Compound; Symmetry; Case; Method; Result
NaMgN; P4/nmm; -; r²SCAN; "computed EP at the smallest direct gap 4.77 eV; computed absorption onset offset E_onset − Eg 0.09 eV"
SbTeI; P3m1; -; r²SCAN+rVV10; computed EP at the smallest direct gap 0.81 eV
orthorhombic SiSe2; -; -; r²SCAN+rVV10; "computed EP at the smallest direct gap 0.02 eV; computed absorption onset offset E_onset − Eg 0.84 eV"
Al2TeO6; P-31m; -; r²SCAN+rVV10; computed EP at the smallest direct gap 1.13 eV
BiSeBr; Pnma; -; r²SCAN+rVV10; "computed EP at the smallest direct gap 0.61 eV; computed absorption onset offset E_onset − Eg 0.40 eV"
SrGa2AsH2; P1; -; r²SCAN; "computed EP at the smallest direct gap 6.04 eV; computed absorption onset offset E_onset − Eg 0.05 eV"
BaCu2O2; I41/amd; -; r²SCAN+rVV10; computed EP at the smallest direct gap 0.00 eV
Ag3TeS3I; R3m; -; r²SCAN+rVV10; computed EP at the smallest direct gap 0.57 eV
RbNbS3; Cmc21; gap: HSE06, wavelength: 589, thickness: 500; r²SCAN; computed EP at the smallest direct gap 0.00 eV
Na4AsH; I41/a; -; r²SCAN; "computed EP at the smallest direct gap 0.93 eV; computed absorption onset offset E_onset − Eg 0.16 eV"
MoSeBr; F-43m; -; r²SCAN; computed EP at the smallest direct gap 0.00 eV
KAsP2O8; P-3; -; r²SCAN; computed EP at the smallest direct gap 0.04 eV